Simulation summary

HSE06 run on TaTiHf4Si4 (P4/m, No. 83) finished: volume per atom = 17 A^3/atom
LAK run on Zr5Pt3 (P-4m2, No. 115) (remark: doubtful: it includes the strain energy of another functional's geometry) finished: formation enthalpy = -0.8 eV/atom
HISS+SOC run on KNaTl2Cl4 (P2/m, No. 10) finished: calculated E_gap = 4.2 eV
r2SCAN run on PdZn2 (P-3m1, No. 164) finished: lowest zone-center optical phonon frequency (negative if imaginary) = 93.82 cm^-1
SevenNet-0 (machine-learned potential) run on CdGa2O4 (P-42m, No. 111), -1.2% biaxial strain in the (001) plane finished: volume per atom = 14 A^3/atom
mBEEF run on ZrTiCuIn (P4mm) (remark: doubtful) finished: Fermi-surface average of vF = 2.634 10⁵ m/s
r2SCAN run on RuGa2 (Fddd), +2.25% biaxial strain in the (001) plane finished: elastic strain energy = 11.97 meV atom⁻¹, average in-plane stress (tensile positive) = 5.997 GPa
r²SCAN+SOC run on Hf2Ni (I4/mcm, No. 140) finished: N(E) within ~0.2 eV of EF = 0.857 states/eV per atom
PBEsol run on In3GaAs3Sb (Pm) finished: volume per atom = 28 A^3/atom
HSE06 run on Ti2HfN3 (Immm, No. 71) finished: lowest zone-center optical phonon frequency (negative if imaginary) = 157.4 cm^-1
r2SCAN run on RbLiGeF6 (P312, No. 149), +3.6% shear strain between [0001] and [1-100] finished: calculated E_gap = 7.3 eV
r2SCAN run on YGe3 (Cmcm, No. 63), -2% uniaxial strain along [010] finished: volume per atom = 20 A^3/atom